Simulation summary

With r²SCAN+rVV10, we obtain for SnC2O4 [C2/c] a magnetization M of 0.00 μB/atom.

Calculations on Fe2Si [P-3m1] with r²SCAN yield a mass per unit volume of 7.33 g/cm^3, a decomposition energy ΔEd (compound minus competing phases) of 28 meV per atom, a crystal binding energy relative to isolated atoms of 4.87 eV per atom and a D(EF) of 0.27 per eV per atom. Measurements on Fe2Si (phase not stated) find a density of 7 g/cm³.

With r²SCAN, we obtain for Ga3PdSm2 [Cm] a bulk modulus K of 85 GPa.

Calculations on W3Nb2 [I4/mmm] with r²SCAN+rVV10 yield an enthalpy of formation of -0.05 eV per atom.